Calculated properties

According to r2SCAN+rVV10//rev-vdW-DF2, SiH$_3$Cl(ads) → SiH$_3$(ads) + Cl(ads) over EtCp-precovered (1.9 per nm²) Co/Si-terminated CoSi(100) (1.56 nm² cell) (remark: the same calculation in rev-vdW-DF2 missed its lab check on clean surfaces' barriers; it may split as it lands; the slab's lower magnetic state isn't used) has an activation barrier relative to the adsorbed reactant of 0.37 eV.

According to RPBE//r2SCAN+rVV10, the reaction N-H* + N-Ta(NH2)4* → (N)2Ta(NH2)3* + NH3 (condensation; following N-H* + TaCl5 → N-TaCl4* + HCl and then N-TaCl4* + NH3 → N-TaCl3(NH2)* + HCl and then N-TaCl3(NH2)* + NH3 → N-TaCl2(NH2)2* + HCl and then N-TaCl2(NH2)2* + NH3 → N-TaCl(NH2)3* + HCl and then N-TaCl(NH2)3* + NH3 → N-Ta(NH2)4* + HCl; the grafted Ta is bonded to one N of the surface) on AlN(10$\bar{1}$0) with adsorbed NH$_2$ (one per top Al) and H (one per top N) (0.93 nm² cell) (remark: not checked against measurements; a surface group had already gained or lost an atom, unlike in the equation; the path ends above the lowest product, and the step's own rise may be far lower; the starting fragment isn't quite the equation's) has an overall energy barrier including desorption (largest rise from any state to a later one) of 0.53 eV.

According to HSE06 ΔSCF on r2SCAN geometries, As on Si's site next to S on C's site in 4H-SiC (P63mc) (4H polytype, charge +1, on the Si site with 4 C at 1.89 to 1.90 Å and the C site with 4 Si at 1.88 to 1.90 Å, atom: C with 3 Si at 1.86 to 1.92 Å and 1 As at 1.92 Å, 1.9 Å from the defect) (remark: such values missed their lab check) has a ΔE$_B$(C 1s) relative to the same site in the perfect lattice of 0.62 eV and a C 1s XPS chemical shift vs. the mean of all carbon sites in the defect-free crystal of 0.64 eV.

According to optB88-vdW//rev-vdW-DF2, 1,3-CHD/Rh(100) (chd: 1,3-cyclohexadiene) (remark: the same calculation in rev-vdW-DF2 missed its lab check on binding energies) has a free energy of adsorption with harmonic vibrational contributions at 200 °C and 10 Pa of -1.25 eV, a free energy of adsorption with harmonic vibrational contributions at 300 °C and 10 Pa of -0.97 eV and a free energy of adsorption with harmonic vibrational contributions at 400 °C and 10 Pa of -0.69 eV.

At the r2SCAN-D4/SMD//B3LYP-D4 level, the aqueous H$_3$PO$_4$ etching step that cleaves the Sb-O bond of Sb(OH)$_2$-OSb(OH)$_2$, a cluster representing the native oxide of an III-V compound of Sb (3 further explicit waters, etchant at 1 mol/L, associative path) (remark: this method missed its lab check) shows a Gibbs energy of activation at 25 °C taken as the largest increase from the reactants or any preceding minimum of 18.7 kJ mol⁻¹ and a log10(k$_{Eyring}$/s⁻¹) per bond at 25 °C with 1 mol/L etchant of 9.5.

At the LAK on r2SCAN+rVV10 geometries level, 2H-MoS2 (P63/mmc) with Sb on 1% of the S sites (3.7×10²⁰ cm⁻³) (bulk layered crystal, periodic array of neutral dopants, at the undoped r2SCAN+rVV10 lattice, no spin-orbit coupling) (remark: not checked against measurements) shows a Fermi level position below the VBM in a rigid-band model of the undoped host with the same number of holes of 0.243 eV and a rigid-band DOS at E$_F$ of the host at the same p-type carrier concentration of 2.3e+21 per eV per cm³.

According to r²SCAN, a Li$_{\mathrm{Zn}}$-Si$_{\mathrm{Zn}}$ pair in ZnO (charge +1, Cs symmetry, local vibrational mode: the highest of 8 found about its light atoms, mainly a stretch of O-Si) (remark: its lab check passed, but had no case like this; further local modes may be missing) has an isotopic shift Δν in the harmonic approximation (³⁰Si relative to ²⁸Si at the Si atom of the defect) of -12.5 cm^-1 and a harmonic wavenumber shift Δν for ¹⁸O-for-¹⁶O substitution at one oxygen atom 1.64 Å from the defect's silicon of -22.0 cm^-1.

According to r2SCAN+rVV10//rev-vdW-DF2, the reaction AlH(iPr-amd)* → AlH* + iPr-amd* on Al/Cu-terminated η2-CuAl(001) (axes b < c < a) (iPr-amd: N,N'-diisopropylacetamidinate) (remark: the same calculation in rev-vdW-DF2 missed its lab check; the barrier may be far too high, as the path may not begin at the reactant's lowest pose) has an activation barrier relative to the adsorbed reactant of 1.09 eV.